DFT results

Formula  Space group  Case  Method  Result
N2H8AtCl  F-43m  -  r2SCAN  formation energy per atom -0.55 eV per atom
CrSi2  Fddd  -  rev-vdW-DF2  lowest q = 0 optical phonon frequency ν_opt (minus sign if imaginary) 179.8 1/cm
Ir3PtCu4  P4/mmm  -  r2SCAN  average volume per atom 13.1 Å^3/atom
HfPt5  Cmmm  -  PBEsol  average volume per atom 15.6 Å^3/atom
RhAu2Zn4  I4/mmm  -  sX-LDA  density of states N(E) averaged over approximately EF ± 0.2 eV 0.206 states/eV per atom
MgHg6Se5Te2  R3m  -0.8% biaxial strain in the (0001) plane  PET-OMAD-S+D3(BJ) (machine-learned potential)  average volume per atom 28.9 Å^3/atom
LaRuSn3  I4mm  -  PBEsol+DMFT  long-time d-shell moment in the paramagnet (maximum over sites) 0.067 Bohr magnetons; highest instantaneous on-site magnetic moment of the d electrons 1.424 Bohr magnetons; quasiparticle mass renormalization 1.071
ordered Hf0.25Zr0.5Ti0.25O2  P-42m  -  HSE06  calculated band gap 5.14 eV